Calculated properties

With r²SCAN+rVV10, we obtain for Tl2TeCl6 [Fm-3m, No. 225] a magnetization M of 0.00 Bohr magnetons per atom.

Calculations on InTe3 [P-3m1, No. 164] with rev-vdW-DF2 yield a magnetization M of 0.00 Bohr magnetons per atom.

With r²SCAN, we obtain for IrGa2 [Fm-3m, No. 225] a magnetization M of 0.00 Bohr magnetons per atom.

Calculations on LuRuSi [P4/nmm, No. 129] with r²SCAN yield a magnetization M of 0.00 Bohr magnetons per atom.

Calculations on Zn3Te2Br2 [Cm] with r²SCAN+rVV10 yield a magnetization M of 0.00 Bohr magnetons per atom.

With r²SCAN, we obtain for CaMg2Al20 [Cmcm, No. 63] a magnetization M of 0.00 Bohr magnetons per atom.

With r²SCAN+rVV10, we obtain for Cu2ZrTe3 [C2/m] a magnetization M of 0.00 Bohr magnetons per atom.

With optB86b-vdW, we obtain for Y3PtTeI2 [R3m] a magnetization M of 0.00 Bohr magnetons per atom.

With r²SCAN, we obtain for Ag3Bi5I12 [R3, No. 146] a magnetization M of 0.00 Bohr magnetons per atom.

Calculations on PbZrMo2S6 [P6_3/mcm, No. 193] with r²SCAN yield a magnetization M of 0.00 Bohr magnetons per atom.

With r²SCAN, we obtain for ScRhSb [F-43m, No. 216] a magnetization M of 0.00 Bohr magnetons per atom.

Calculations on Na3BiS4 [P6_3/mmc, No. 194] with r²SCAN+rVV10 yield a magnetization M of 0.00 Bohr magnetons per atom.

Calculations on WCr3B4 [Imm2, No. 44] with r²SCAN yield a magnetization M of 0.00 Bohr magnetons per atom.

Calculations on KNa3O2 [C2/m, No. 12] with r²SCAN yield a magnetization M of 0.00 Bohr magnetons per atom.

With GGA-PBE, we obtain for ThPo [Pm-3m, No. 221] a magnetization M of 0.00 Bohr magnetons per atom.

With r²SCAN, we obtain for ZrTa3C4 [R-3m, No. 166] a magnetization M of 0.00 Bohr magnetons per atom.

With r²SCAN, we obtain for half-Heusler YPdBi [F-43m, No. 216] a magnetization M of 0.00 Bohr magnetons per atom.

With r²SCAN, we obtain for La2Ru2Al [P2_1/c, No. 14] a magnetization M of 0.00 Bohr magnetons per atom.

Calculations on NpNSe [P4/nmm, No. 129] with r²SCAN yield a magnetization M of 0.00 Bohr magnetons per atom.

Calculations on U2Fe4GeSi3 [Amm2, No. 38] with r²SCAN yield a magnetization M of 0.46 Bohr magnetons per atom.

With r²SCAN, we obtain for Zr5Te4 [I4/m, No. 87] a magnetization M of 0.00 Bohr magnetons per atom.

With r²SCAN+rVV10, we obtain for Pb2AlSbO6 [Fm-3m, No. 225] a magnetization M of 0.00 Bohr magnetons per atom.

Calculations on La2Sb [I4/mmm, No. 139] with r²SCAN+rVV10 (remark: the magnetic order is undecided) yield a magnetization M of 0.27 Bohr magnetons per atom.

Calculations on Mg2Au3PaO6 [P6_322, No. 182] with r²SCAN yield a magnetization M of 0.00 Bohr magnetons per atom.

Calculations on TaReO6 [C2/m, No. 12] with r²SCAN+rVV10 yield a magnetization M of 0.00 Bohr magnetons per atom.

With r²SCAN, we obtain for ErCu2Ge2 [I4/mmm, No. 139] (remark: 4f moments left out) a magnetization M of 0.00 Bohr magnetons per atom.

Calculations on CsIr2Si2 [I4/mmm, No. 139] with r²SCAN yield a magnetization M of 0.00 Bohr magnetons per atom.

Calculations on HfOS [P213] with r²SCAN+rVV10 yield a magnetization M of 0.00 Bohr magnetons per atom.

With r²SCAN+rVV10, we obtain for K3WP3 [Cmce] (remark: the magnetic order is undecided) a magnetization M of 0.00 Bohr magnetons per atom.

With GGA-PBE, we obtain for BaAg2Ge2 [I4/mmm, No. 139] a magnetization M of 0.00 Bohr magnetons per atom.

Calculations on BaPbHf2O6 [Amm2, No. 38] with r²SCAN yield a magnetization M of 0.00 Bohr magnetons per atom.

With r²SCAN, we obtain for NaCuH2 [I-42d, No. 122] a magnetization M of 0.00 Bohr magnetons per atom.